First-principles data

CaF4Zn (P4/mmm); LDA (remark: doubtful: it includes the strain energy of another functional's geometry); energy of mixing from CaF2 and ZnF2 in the Fm-3m structure 39.43 meV/atom